Calculated properties

## PdFe3 (Fm-3m)
DFT-PBE results
magnetic moment: 2.15 μ_B/atom

## Fe3PdNi2 (C2/m)
DFT (LDA) results
magnetic moment: 1.52 μ_B/atom

## MnBi2Te4 (R-3m)
optB88-vdW results
magnetic moment: 0.71 μ_B/atom

## MnH2O2 (P-3m1), at the lattice parameters of MgH2O2
hybrid DFT (HSE06) results
magnetic moment: 1.00 μ_B/atom

## CdMnCl4, sheet, +3.6% biaxial strain in its plane
PBEsol+U results
magnetic moment: 0.83 μ_B/atom

## MoCo2 (Fd-3m)
r2SCAN+rVV10 results
magnetic moment: 1.23 μ_B/atom

## BaLa2MnO5 (I4/mcm)
DFT (r2SCAN) results
magnetic moment: 0.00 μ_B/atom

## CoVS2Br2, free-standing 2D crystal
DFT (LDA) results
magnetic moment: 0.34 μ_B/atom

## Fe7Co (Pmmm)
vdW-DF-C09 results
remark: doubtful
magnetic moment: 0.35 μ_B/atom

## AgCrF3 (I4/mcm), ferromagnetic (101) sheets with alternating magnetization
DFT-PBEsol results
magnetic moment: 0.04 μ_B/atom

## PbRu2SnO6 (P4/mmm)
hybrid DFT (HSE06) results
remark: doubtful
magnetic moment: 0.40 μ_B/atom

## MgCr2Se4 (Fd-3m)
PW91 results
magnetic moment: 0.86 μ_B/atom